Calculated properties

When Mg15Zn4O19 (C2/m) is calculated with HSE06, the calculated bandgap energy is 4.94 eV.

We ran r²SCAN on AgHgRu2O7 (Imma) (remark: the magnetic order is undecided) and found that its largest atomic magnetic moment is 1.19 Bohr magnetons, its saturation magnetisation μ_0M_s is 0.00 T, its spin polarization ratio at the Fermi energy (absolute value) is 0.00 % and its energy change from FM to the most stable non-FM ordering is -34 meV per magnetic atom.

We ran r2SCAN+rVV10 on Cs2HgInBi2 (Ibam) and found that its formation energy per atom is -0.43 eV/atom.

We ran r²SCAN on Sc5CN4 (I4/m) and found that its formation energy per atom is -1.76 eV/atom.